| compound | space group | theory | energy relative to the P4/mmm ordering [meV/atom] |
|---|---|---|---|
| ordered PbS0.25Se0.75 | I4/mmm | DFT-PBEsol | 0.237 |